DFT (r2SCAN) predicts that SrPa2N4 [Cmcm] has a mean atomic volume of 16 Å³ per atom.
DFT (r2SCAN) predicts that Y<sub>3</sub>IrPt<sub>2</sub>Sn<sub>3</sub> [P-62m] has an Y 4d PDOS at E<sub>F</sub> (states/eV/Y atom) of 0.47, an Ir 5d PDOS at E<sub>F</sub> (states/eV/Ir atom) of 0.23, a Pt 5d PDOS at E<sub>F</sub> (states/eV/Pt atom) of 0.16, a Sn 5s PDOS at E<sub>F</sub> (states/eV/Sn atom) of 0.010 and a Sn 5p PDOS at E<sub>F</sub> (states/eV/Sn atom) of 0.32.
r2SCAN+rVV10 gives RbKPbS2 [C2/m] a mean atomic volume of 38 Å³ per atom.
r2SCAN+rVV10 predicts that Na3Y3NpSe8 [R-3m] has a 4d orbital population per Y atom (occupied states) of 1.8, a 6d orbital population per Np atom (occupied states) of 2.3, a 5f orbital population per Np atom (occupied states) of 3.9, a centroid of the occupied Np 5f PDOS (E<sub>VBM</sub> = 0) of -0.41 eV, a 4p orbital population per Se atom (occupied states) of 4.8 and a centroid of the occupied Se 4p PDOS (E<sub>VBM</sub> = 0) of -1.60 eV.